InAlO3 (P63/mmc) by DFT-r2SCAN => density 5.80 g/cm³, energy above competing phases 32 meV/atom, cohesive energy 5.45 eV/atom
VCoSi (Pnma) by DFT-r2SCAN => density 6.41 g/cm³, energy above competing phases -32 meV/atom, cohesive energy 5.24 eV/atom